amorphous SnO<sub>2</sub>–SiO<sub>2</sub>–MgO (62 mol% SnO<sub>2</sub>, 22 mol% SiO<sub>2</sub>, 16 mol% MgO) by r²SCAN (remark: a learned potential made the glass) -> low-frequency dielectric constant 12.9
amorphous Sb40S45Te15 by r²SCAN (remark: a learned potential made the glass) -> low-frequency dielectric constant 33.4
amorphous Zr58La42 oxynitride with 42% N by r²SCAN (remark: a learned potential made the glass) -> low-frequency dielectric constant 27.3
amorphous Ge32Sb20Te48 by r²SCAN (remark: a learned potential made the glass) -> low-frequency dielectric constant 37.0
amorphous Ta80Hf13Sc7 oxide by r²SCAN (remark: a learned potential made the glass) -> low-frequency dielectric constant 18.0
amorphous Sn<sub>6</sub>Ge<sub>18</sub>Si<sub>16</sub>Te<sub>60</sub> (at.%) by r²SCAN (remark: a learned potential made the glass) -> low-frequency dielectric constant 17.6
amorphous Nb<sub>2</sub>O<sub>5</sub>–Al<sub>2</sub>O<sub>3</sub>–TiO<sub>2</sub>–GeO<sub>2</sub> (23.9 mol% Nb<sub>2</sub>O<sub>5</sub>, 21 mol% Al<sub>2</sub>O<sub>3</sub>, 29 mol% TiO<sub>2</sub>, 26.1 mol% GeO<sub>2</sub>) by r²SCAN (remark: a learned potential made the glass) -> low-frequency dielectric constant 14.6
amorphous Ge27Sb20S28Se25 by r²SCAN (remark: a learned potential made the glass) -> low-frequency dielectric constant 17.3
amorphous Al<sub>0.64</sub>Y<sub>0.24</sub>Ca<sub>0.12</sub>O<sub>1.1</sub>N<sub>0.23</sub> by r²SCAN (remark: a learned potential made the glass) -> low-frequency dielectric constant 12.2
amorphous SiO<sub>2</sub>–ZrO<sub>2</sub>–Al<sub>2</sub>O<sub>3</sub>–BaO (35 mol% SiO<sub>2</sub>, 27.1 mol% ZrO<sub>2</sub>, 13 mol% Al<sub>2</sub>O<sub>3</sub>, 24.9 mol% BaO) by r²SCAN (remark: a learned potential made the glass) -> low-frequency dielectric constant 10.9
amorphous HfO<sub>2</sub>–La<sub>2</sub>O<sub>3</sub>–Nb<sub>2</sub>O<sub>5</sub> (73.4 mol% HfO<sub>2</sub>, 15.8 mol% La<sub>2</sub>O<sub>3</sub>, 10.8 mol% Nb<sub>2</sub>O<sub>5</sub>) by r²SCAN (remark: a learned potential made the glass) -> low-frequency dielectric constant 20.9
amorphous Ge40Sb16S23Se21 by r²SCAN (remark: a learned potential made the glass) -> low-frequency dielectric constant 20.7
amorphous In51Zn23Sn13W13 oxide by r²SCAN (remark: a learned potential made the glass) -> low-frequency dielectric constant 18.9
amorphous Ge<sub>31</sub>Te<sub>28</sub>Se<sub>22</sub>S<sub>19</sub> (at.%) by r²SCAN (remark: a learned potential made the glass) -> low-frequency dielectric constant 12.4
amorphous Ta59W27Nb14 oxide by r²SCAN (remark: a learned potential made the glass) -> low-frequency dielectric constant 20.1
amorphous B<sub>2</sub>O<sub>3</sub>–Al<sub>2</sub>O<sub>3</sub> (55 mol% B<sub>2</sub>O<sub>3</sub>, 45 mol% Al<sub>2</sub>O<sub>3</sub>) by r²SCAN (remark: a learned potential made the glass) -> low-frequency dielectric constant 5.60
amorphous Hf65Ga35 oxide by r²SCAN (remark: a learned potential made the glass) -> low-frequency dielectric constant 16.3
amorphous ZrO<sub>2</sub>–Ta<sub>2</sub>O<sub>5</sub>–SiO<sub>2</sub> (89 mol% ZrO<sub>2</sub>, 4.7 mol% Ta<sub>2</sub>O<sub>5</sub>, 6.3 mol% SiO<sub>2</sub>) by r²SCAN (remark: a learned potential made the glass) -> low-frequency dielectric constant 22.2
amorphous Si64H23C8N5 at 2.295 g/cm³ by r²SCAN (remark: a learned potential made the glass) -> low-frequency dielectric constant 12.9
amorphous Al<sub>0.51</sub>Si<sub>0.49</sub>O<sub>1.16</sub>N<sub>0.39</sub> by r²SCAN (remark: a learned potential made the glass) -> low-frequency dielectric constant 7.06
amorphous Ge20S40Se40 by r²SCAN (remark: a learned potential made the glass) -> low-frequency dielectric constant 6.09
amorphous TiO<sub>2</sub>–Ta<sub>2</sub>O<sub>5</sub> (91.9 mol% TiO<sub>2</sub>, 8.1 mol% Ta<sub>2</sub>O<sub>5</sub>) by r²SCAN (remark: a learned potential made the glass) -> low-frequency dielectric constant 32.4
amorphous Ge<sub>9</sub>Si<sub>16</sub>Sb<sub>9</sub>Se<sub>66</sub> (at.%) by r²SCAN (remark: a learned potential made the glass) -> low-frequency dielectric constant 8.75